First-principles data

| Formula | System | Method | Remark | Quadrupole coupling C_Q of ¹⁷O [MHz] | Field-gradient asymmetry η |
|---|---|---|---|---|---|
| a-InGaZnO4 model prepared by cooling at 270 K/ps | O atom (bonded to 3 In; 2.87 Å from the defect) at an O vacancy (charge 0; the missing O was bonded to 1 In and 2 Zn; nearest metals Zn at 1.7 Å, Zn at 1.7 Å, In at 2.5 Å, Ga at 3.6 Å and Zn at 3.6 Å) | r²SCAN | such values missed their lab check; a learned potential made the glass | 5.37 | 0.79 |